| compound | symmetry | system | method | remark | substitutional energy [eV] |
|---|---|---|---|---|---|
| cubic U3As4 | I-43d | Y on the U site (YU), substitution level 1/12 | PBEsol | - | -1.40 |
| Ta2Se | P4/nmm | Zr substituting for Ta (14-fold site), 1 in 16 | r²SCAN | doubtful: it includes the strain energy of another functional's geometry | 0.13 |
| rhombohedral Ni3PtCa2 | R-3m | Sr on the Ca site (SrCa), substitution level 1/8 | r²SCAN | - | 0.65 |
| HgGa4Sb4Se | Cm | Sn substituting for Sb (site 4 of 4), 1 in 12 | LDA | doubtful: it includes the strain energy of another functional's geometry | 0.58 |
| rhombohedral Zr4LaSe8 | R-3m | W on the Zr site (WZr) (site 2 of 2), substitution level 1/16 | PET-OMat-S (machine-learned potential) | - | 3.76 |
| 6R-tantalum diselenide | - | Ti on the Ta site (TiTa) (site 1 of 2), substitution level 1/8 | r2SCAN+rVV10 | doubtful: it includes the strain energy of another functional's geometry | -1.32 |
| Ba2IrCuO6 | Fm-3m | Ag substituting for Cu, 1 in 4 | vdW-DF2 | doubtful: it includes the strain energy of another functional's geometry | 0.78 |
| fluorite-type Sn2Pt | - | Ni on the Pt site (NiPt), substitution level 1/8 | r2SCAN+rVV10 | - | 0.95 |
| tetragonal NiRb2F5 | P4/mmm | Ba on the Rb site (BaRb), substitution level 1/8 | PBEsol | doubtful | -3.21 |
| tetragonal Ga4Ir4Sr3 | I-42m | Sn on the Ga site (SnGa), substitution level 1/12 | r2SCAN+SOC | doubtful: it includes the strain energy of another functional's geometry | 0.27 |
| UGa3 | Pm-3m | Cd substituting for Ga, 1 in 24 | r²SCAN | doubtful: it includes the strain energy of another functional's geometry | 0.79 |
| monoclinic Zn4Ag5Au2 | C2/m | Ni on the Zn site (NiZn) (next to 7 Ag, 2 Au and 3 Zn), substitution level 1/12 | optB88-vdW | doubtful: it includes the strain energy of another functional's geometry | 0.63 |
| SrCu2O2 | I41/amd | Se substituting for O, 1 in 20 | r²SCAN | - | 2.40 |
| tetragonal HfCoFeSi2 | I-4m2 | Mn on the Co site (MnCo), substitution level 1/5 | optPBE-vdW | doubtful: it includes the strain energy of another functional's geometry | 0.67 |
| orthorhombic VMo3S4Se4 | Imm2 | Fe on the Mo site (Fe_{Mo}) (next to 4 S and 2 Se), substitution level 1/6 | PBEsol | doubtful: it includes the strain energy of another functional's geometry | 1.22 |
| NbSe2 | P63/mmc | Ge substituting for Se (site 2 of 2), 1 in 32 | optB88-vdW | doubtful: it includes the strain energy of another functional's geometry | 2.53 |